{"compound": "(1 1 0)-oriented cubic BiRb₃ surface", "system": "film 6.3 angstroms in thickness", "method": "MS-PBEl", "CBM depth below vacuum [eV]": 1.80}